DFT results

NiRuAl2 in P4/mmm; PBEsol; D_calc 7.078 g/cm^3; average nearest-neighbor distance 2.535 angstrom; lattice parameter a 2.972 angstrom; length of lattice vector c 5.677 angstrom; Ru-site bond length averaged over the 14 nearest neighbours 2.705 angstrom
TiReS3Se in P3m1; PBE+D3(BJ); D_calc 6.137 g/cm^3; average nearest-neighbor distance 2.422 angstrom; lattice parameter a 3.296 angstrom; length of lattice vector c 11.77 angstrom; Ti-site bond length averaged over the 6 nearest neighbours 2.473 angstrom
Ca2ZrHfO6 in Fm-3m; r2SCAN; D_calc 5.404 g/cm^3; average nearest-neighbor distance 2.209 angstrom; lattice parameter a 8.183 angstrom; Ca-site bond length averaged over the 12 nearest neighbours 2.893 angstrom
PbCaHf2O6 in P4/mmm; PBE; D_calc 8.205 g/cm^3; average nearest-neighbor distance 2.237 angstrom; lattice parameter a 5.853 angstrom; length of lattice vector c 4.137 angstrom; Pb-site bond length averaged over the 12 nearest neighbours 2.947 angstrom
K4ZrCO6 in Imm2; PBEsol; D_calc 2.807 g/cm^3; average nearest-neighbor distance 1.945 angstrom; lattice parameter a 6.768 angstrom; b lattice parameter 10.22 angstrom; length of lattice vector c 6.084 angstrom; Zr-site bond length averaged over the 3 nearest neighbours 1.951 angstrom
SnWS2Se2 in Cm; rVV10; D_calc 6.024 g/cm^3; average nearest-neighbor distance 2.503 angstrom; lattice parameter a 13.28 angstrom; b lattice parameter 3.608 angstrom; length of lattice vector c 6.912 angstrom; interaxial angle β in the conventional cell 119.2 deg
In2Al3P4As in R3m; r2SCAN; D_calc 3.677 g/cm^3; average nearest-neighbor distance 2.408 angstrom; lattice parameter a 4.021 angstrom; length of lattice vector c 49.28 angstrom; In-site bond length averaged over the 4 nearest neighbours 2.530 angstrom
rhombohedral KIO3 in R3m, started as R3m; r2SCAN; D_calc 4.028 g/cm^3; lattice parameter a 6.233 angstrom [experiment: KIO3 (P1): density 3.9 g/cm³ (293 to 298 K)]
NiAs-type MoN; PBE; D_calc 8.981 g/cm^3; average nearest-neighbor distance 2.176 angstrom; lattice parameter a 2.924 angstrom; length of lattice vector c 5.493 angstrom; Mo-site bond length averaged over the 6 nearest neighbours 2.176 angstrom [experiment: MoN (hexagonal): density 9.18 g/cm³ (theoretical density)]
Nb2ZrSiO8 in Pmm2; PBEsol; D_calc 5.824 g/cm^3; average nearest-neighbor distance 1.962 angstrom; lattice parameter a 3.420 angstrom; b lattice parameter 3.493 angstrom; length of lattice vector c 10.34 angstrom; Si-site bond length averaged over the 4 nearest neighbours 1.918 angstrom
LuVN2F2 in P-4m2; PBE; D_calc 6.933 g/cm^3; lattice parameter a 3.527 angstrom; length of lattice vector c 5.619 angstrom; V-site bond length averaged over the 4 nearest neighbours 1.951 angstrom
GeCdS2 in P4/mmm; rVV10; D_calc 4.934 g/cm^3; average nearest-neighbor distance 2.757 angstrom; lattice parameter a 3.900 angstrom; length of lattice vector c 5.514 angstrom; Ge-site bond length averaged over the 6 nearest neighbours 2.757 angstrom
EuBi3 intermetallic in P4/mmm, +1.5% biaxial strain in the (001) plane; PBEsol; D_calc 10.78 g/cm^3; out-of-plane strain normal to (001) -2.296 %
ZrSi3Ge4 in P3m1; PBE; D_calc 4.079 g/cm^3; average nearest-neighbor distance 2.455 angstrom; lattice parameter a 3.985 angstrom; length of lattice vector c 13.80 angstrom; Zr-site bond length averaged over the 4 nearest neighbours 2.656 angstrom
barium sodium zinc germanide BaNaZn2Ge2 in P-6m2; PBE; D_calc 4.992 g/cm^3; average nearest-neighbor distance 2.817 angstrom; lattice parameter a 4.453 angstrom; length of lattice vector c 8.452 angstrom; Na-site bond length averaged over the 12 nearest neighbours 3.153 angstrom
Sb2AlNP2 in P3m1; PBEsol; D_calc 4.584 g/cm^3; average nearest-neighbor distance 2.340 angstrom; lattice parameter a 3.773 angstrom; length of lattice vector c 10.18 angstrom; mean first-shell distance at the Sb site 2.375 angstrom